DFT results

W2S3Se (Imm2)
functional: r2SCAN+D3(BJ)
lattice constant a: 3.198 Å
lattice constant b: 25.23 Å
lattice constant c: 5.538 Å

Zr₂In (Cmcm, orthorhombic)
functional: r2SCAN meta-GGA
bulk modulus: 104 GPa

ZnTe (100) (P4₂/mnm, tetragonal), 7.4 Å film
functional: PET-MAD-S 1.6 (machine-learned potential)
surface energy: 0.12 J/m2
experiment: ZnTe (F-43m): surface energy = 0.56 J/m² ((110) face, fracture energy, fracture experiments)

SrMg₂Pt (R3m, rhombohedral), Au_Pt center, 1 in 8
functional: MACE-MPA-0 (machine-learned potential)
substitution energy: 0.53 eV

BaNiRuGe₂ (I4̄m2, tetragonal)
functional: SevenNet-l3i5 (machine-learned potential)
remark: doubtful: it relaxed to a cell whose proportions differ from the given one's by over 8%
bulk modulus: 55 GPa

TiIr₂RhAl₄ (R3̄m, rhombohedral), In_Al center (8-fold site), 1 in 16
functional: r2SCAN+D3(BJ)
remark: not the ground state
substitution energy: 1.66 eV

ZrAuIn, film, in (101̄0) orientation,, about 12 Å thick (on the ordered crystal's own axes), with Pd for the outermost Au
functional: r2SCAN meta-GGA
theoretical band gap: 0.00 eV

Fe2Pt3 (Fdd2), (010) surface, 9.7 Å film
functional: SevenNet-l3i5 (machine-learned potential)
remark: doubtful: the cells may differ in a second way, such as a distortion that only some of them made, so their differences needn't come from the stated change
surface energy: 1.99 J/m2

Hf₄Ti₂PdSb (Pm, monoclinic)
functional: PET-OMat-S (machine-learned potential)
volume: 19.6 Å³/atom

YPdZn (P-62m)
functional: r2SCAN meta-GGA
volume: 19.5 Å³/atom

CaP3, (110) film, about 11 Å thick, with Sb for the outermost P
functional: DFT (PBEsol)
density of states within about 0.2 eV of the Fermi level: 0.480 states/eV per atom

Co₁₀NiCu (P3m1, trigonal)
functional: SOGGA
density of states within about 0.4 eV of the Fermi level: 0.948 states/eV per atom
spin polarisation near the Fermi level: -52.16 %
largest spin moment on one atom: 1.640 μB

BiSeI (P2₁/m, monoclinic), ultrathin sheet, 1 layer
functional: PET-OMat-S+D3(BJ) (machine-learned potential)
energy of formation: -0.50 eV/atom

BaPdO₃ (P6₃mc, hexagonal)
functional: DFT (PBEsol)
static permittivity: 14.8

SnPtS₃Se (Cm, monoclinic), ultrathin sheet, 3 layers
functional: HSE06+D3(BJ)
remark: doubtful
ionization energy: 6.80 eV

HfNb₂Se₆ (C2/m, monoclinic), ultrathin sheet, 2 layers
functional: rVV10
density of states within about 0.2 eV of the Fermi level: 0.615 states/eV per atom

Sc2CoSi2 (P4/mbm)
functional: DFT (PBEsol)
lowest optical phonon at the zone centre (negative if imaginary): 25.99 cm⁻¹

NaLuPo2 (R-3m), (11-20) surface, 4.4 Å film
functional: PBEsol+D3
electron affinity: 3.28 eV

LaPtSb (P63mc)
functional: HSE06 hybrid DFT
density of states within about 0.4 eV of the Fermi level: 0.251 states/eV per atom

CdZn₅S₂Se₄ (P1, triclinic), In_Zn center (site 5 of 5), 1 in 10
functional: r2SCAN meta-GGA
lattice constant a: 4.075 Å
lattice constant b: 6.971 Å
lattice constant c: 10.63 Å
mean distance from the doped site to its 4 nearest neighbours: 2.669 Å
change in volume per atom: 3.450 %

SrSiO3 (Pm-3m), Na substituting for Sr, 1 in 8
functional: DFT (PBEsol)
substitution energy: 4.14 eV

Sb₆S₂Te₇ (P1̄, triclinic), neutral v_Sb center (next to 2 S and 4 Te), 30-atom cell
functional: r2SCAN+D3(BJ)
theoretical widest gap near the Fermi level: 0.399 eV
theoretical gap between filled and empty levels: 0.000 eV

Y₃Ag₃Si₂Ge (101̄0) (P6̄2m, hexagonal), 12.1 Å film
functional: HSE06 hybrid DFT
work function: 2.74 eV

CaSb₂F₁₂ (C2, monoclinic), neutral v_F center (site 1 of 6), 45-atom cell, from the pure elements
functional: DFT-LDA
remark: doubtful: it includes the strain energy of another functional's geometry
defect formation energy: 4.21 eV